First-principles data

Q: What does GGA-PBEsol give for La2NCl3 (Ibam) (+1% biaxial strain in the (001) plane)?
A: The energy relative to the unstrained cell is 1.228 meV/atom and the mean in-plane stress, positive in tension is 0.916 GPa.